Calculated properties

Q: What does r2SCAN give for Ir as a dilute alloying solute in cubic ordered W0.25Mo0.75 in Fm-3m, cubic?
A: The enthalpy of dissolution per Ir atom is 0.34 eV, the dissolution energy of iridium at saturation is 1.02 eV, the V(cell with one Ir solute) − V(pristine cell) is -1.5 Å^3 and the E_bind(Ir–vac) is 0.53 eV.